Computed values

Y₂NiGe₆ [Amm2] | SevenNet-l3i5 (machine-learned potential) | volume per atom: 19.5 A^3/atom